## amorphous InGaO_x (In/Ga = 1/1), O atom (bonded to 1 In and 2 Ga; 2.04 Å from the defect) at an O vacancy (charge +2; the missing O was bonded to 2 In and 1 Ga; nearest metals In at 2.1 Å, In at 2.7 Å, Ga at 3.0 Å, Ga at 3.0 Å and Ga at 3.2 Å)
HSE06 on r2SCAN geometries results
remark: such values missed their lab check; a learned potential made the glass; includes a lasting rearrangement of the glass
¹⁷O C_Q: -5.41 MHz

## F_O substitutional defect in the TiN(001)/m-HfO2(010)/TiN(001) heterostructure with 3.7 O/nm² in excess, interface 1, m-HfO2 side, 7.4 Å from the electrode's surface plane, site bonded to 3 Hf, 9.4×10¹³ /cm²
LAK results
remark: one site in one model; includes a wider rearrangement of the stack; not checked against measurements
formation energy at the Fermi energy of the electrode, using F2 and O2 molecules as chemical potential references: -0.16 eV

## monoclinic ZrO2, Si(Zr)-Sr(Zr) associate, charge -1, spin 1/2, about C1 symmetry, nucleus: Zr with 7 O at 2.08 to 2.27 Å, 2.27 Å from the atom with the most spin
DD-PBE0 on HSE06 geometries results
remark: this charge is never the stable one
quadrupolar coupling constant of ⁹¹Zr: -35.4 MHz
spin-up minus spin-down electron count in the atom's Voronoi cell: -0.015 electrons

## Nb in Im-3m, freestanding (110) thin film (t = 0.7 nm), 3 atomic planes, ordered array of 6.4 H adatoms per nm² on the upper surface, at 300 K, current flow in the [1-1-1] direction
PBEsol on rescaled r2SCAN geometries results
remark: not checked against measurements
ballistic Landauer conductance per unit width at μ − EF = -0.2 eV: 10.8 G₀/nm
ballistic Landauer conductance per unit width at μ − EF = -0.1 eV: 10.8 G₀/nm
ballistic Landauer conductance per unit width at μ − EF = +0.1 eV: 10.7 G₀/nm
ballistic Landauer conductance per unit width at μ − EF = +0.2 eV: 11.1 G₀/nm